NaLiTaNbO6 in R3, rhombohedral | SCAN (remark: doubtful: it includes the strain energy of another functional's geometry) | Li2TaNbO6–Na2TaNbO6 mixing energy (R3 endmembers as reference) 16.56 meV/atom